Simulation summary

regular Si-O bond near the interface of monoclinic HfO2(001) on amorphous SiO2, 0.6 Å into the amorphous SiO2 from interface 1, total charge 0, reaction: Si-O + H2 → Si-H + H-O by r2SCAN meta-GGA (remark: one path at one site in one model; the bonds that change differ from those named; may include a change elsewhere in the stack; not checked against measurements) => reaction energy (negative = exothermic) 1.06 eV
AlIr (space group #221), O bound to the Al vacancy, 4 Al and 1 Ir neighbouring O, after migration of one Ir from its own sublattice to that of Al by r2SCAN meta-GGA (remark: the real crystal is probably full of vacancies, unlike this ideal one; rough, from a coarse k-mesh) => V_rel 0.2 Å³
dissociation of adsorbed N(CH₃)₃ into adsorbed CH₃N(CH₂)CH₃ and H on Mo(110) by RPBE//rev-vdW-DF2 => Ea from the adsorbed reactant 0.75 eV, saddle-point energy with respect to the gaseous reactant 0.62 eV
ZnInGaO4 (space group R3m), As on In's site, ordered model, neutral, 1e20 defects/cm³, averaged over directions by PBEsol (partly with r2SCAN force constants) + T-matrix and Boltzmann transport (remark: the same calculation in r2SCAN missed its lab check; the real, disordered material conducts heat much less well) => κph at T = 200 K 31.0 W m-1 K-1, κph at T = 400 K 14.0 W m-1 K-1, κph at T = 600 K 9.04 W m-1 K-1
bare TiSi₂(001) in the C54 phase, inhibitor layer of butanal (bound by butanal → C4H7O* + H*), surface cell area 1.57 nm² by rev-vdW-DF2//r2SCAN+rVV10 (remark: r2SCAN+rVV10 missed its lab check on layers' densities and losses; the slab has a lower form) => saturation coverage θ_sat (filled until no sites remain or further molecules gain over 1.4 eV less than the first) 3.8 molecules per nm²
crystalline silicon (Fd-3m) with 7.7×10²⁰ cm⁻³ of arsenic impurities occupying 1.56% of the lattice sites, neutral dopants arranged periodically, fixed undoped r2SCAN cell, without spin-orbit interaction by r2SCAN meta-GGA (remark: not checked against measurements) => Fermi energy measured from the bottom of the conduction band for rigid filling of the undoped host bands with as many electrons 0.237 eV, Fermi-level DOS of the undoped crystal in the rigid-band approximation (RBA) at the same electron density n 6e+21 per eV per cm³
the gas-phase dissociative electron attachment e⁻ + InCl2(NMe2) → InCl(NMe2)⁻ + Cl by B2GP-PLYP-D3(BJ)//ωB97X-D3(BJ) (remark: not checked against measurements) => Eth (thermochemical, 0 K) 1.12 eV
defect complex of an oxygen vacancy and an added nitrogen atom near the a-Al₂O₃/a-In₃GaZn₂O₈ heterointerface, distance from interface 2 into the amorphous Al₂O₃: 0.4 Å by r2SCAN meta-GGA (remark: one site in one model; includes a wider rearrangement of the stack; the same calculation in HSE06 missed its lab check) => thermodynamic transition level ε(+4/+2) relative to the valence band maximum of amorphous In₃GaZn₂O₈ 0.66 eV, thermodynamic transition level ε(+2/-1) relative to the valence band maximum of amorphous In₃GaZn₂O₈ 0.85 eV
near-interfacial oxygen vacancy in the GeO₂/Ge(001) system, a-GeO₂, 2.5 Å from interface 2, 2-Ge-bonded site, EF at Ge VBM, chemical potential from the O₂ molecule by HSE06 hybrid DFT (remark: one site in one model; not converged with the cell's size; not checked against measurements) => E^f (q = +1) 4.21 eV
beta-Si₃N₄ (space group #176), Si-site Pt, total magnetic moment 0 μB for q = -2 and 1 μB for q = -3 by r2SCAN meta-GGA (remark: the spin is unsure; such values missed their lab check) => Franck–Condon shift dFC in charge state -2, from the geometry of charge state -3 1.08 eV, Franck–Condon shift dFC in charge state -3, from the geometry of charge state -2 1.22 eV
m-HfO₂, Hf-site Co, charge 0, spin 5/2, about C1 symmetry, nucleus: Hf with 7 O at 2.04 to 2.24 Å, 3.78 Å from the atom with the most spin by HSE06 hybrid DFT (remark: hardly checked against measurements for such a metal; a lower, rearranged state exists; the isotropic part lacks core polarization) => ¹⁷⁷Hf Fermi contact hyperfine interaction 4.73 MHz, dipolar ¹⁷⁷Hf hyperfine coupling constant T (A∥ = a_iso + 2T) 0.50 MHz
gas-phase reaction [ZnI2]2 → 2 ZnI2 by r2SCAN-D4//PBE0-D3(BJ) (remark: not checked against measurements) => dissociation enthalpy at 298 K 80.3 kJ/mol
the reaction Ti(CH3CH(CH2)CH3)Cl3* → TiCl3* + CH3CH(CH2)CH3* on Al-terminated γ-TiAl(110) by harmonic transition-state theory on optB88-vdW//rev-vdW-DF2 (remark: the same calculation in rev-vdW-DF2 missed its lab check on barriers) => 200 °C forward rate constant, log10(k/s⁻¹) 7.4, 300 °C forward rate constant, log10(k/s⁻¹) 8.5, 400 °C forward rate constant, log10(k/s⁻¹) 9.3, base-10 logarithm of the per-site reverse rate constant in s⁻¹ at 300 °C and unit coverages 9.7
Si₂₈B₆P₄O₇₅ model of BPSG with three B and two P for every 14 Si, reaction B-O + H2 → B-H + H-O of one molecule with one B-O bond, for one 1.37 Å B–O bond chosen for a low-energy transition state, attacked B bonded to 3 O, leaving O bonded to 1 B and 1 Si with a bond angle of 129° by r2SCAN+rVV10 (remark: the glass is a bond-switching model) => zero-point vibrational energy correction for the pre-reactive complex with respect to the separated molecule and glass 0.16 eV, reaction-energy zero-point correction ΔZPE (free gas and pristine glass as reference) 0.28 eV
polar Pca2₁ phase of HfO₂ with 6.25 cat.% Sc and 3.12 cat.% W, zero stress, single Hf₂₉Sc₂WO₆₄ SQS, single domain, axis 1 ∥ long axis, axis 3 ∥ P (fluorite reference) by r2SCAN+rVV10 (remark: not checked against measurements) => stiffness tensor element c11 389 GPa, stiffness tensor element c22 407 GPa, stiffness tensor element c33 398 GPa, stiffness tensor element c23 130 GPa, stiffness tensor element c13 111 GPa, stiffness tensor element c12 148 GPa
gaseous ZrMeCl2, name: dichloro(methyl)zirconium by ωB97M-V//ωB97X-D3(BJ) (remark: a ground state's spin is unsure) => Zr 4d character of the added electron's orbital in the geometry-optimised anion 63 %, Zr 5s character of the added electron's orbital in the geometry-optimised anion 33 %, proportion of the added electron's orbital lying outside the occupied shells of the free atoms at the optimized anion geometry 4 %, excess-electron orbital RMS radius (optimised anion) 2.0 angstrom